* hydroxylated α-cristobalite SiO2(101) (4.9 single silanols/nm²), MoO2Cl2 adsorbed on a full inhibitor layer of (dimethylamino)trimethylsilane (bound by SiMe3(NMe2) + H* → SiC3H9* + C2H7N; 2.5 per nm²), A = 1.63 nm² per cell: transition-state theory on HSE06-D3(BJ)//r²SCAN+rVV10 (remark: not checked against measurements; with estimated vibrations) log10 k_des (k_des in s⁻¹) for desorption of the intact molecule at 250 °C 12.6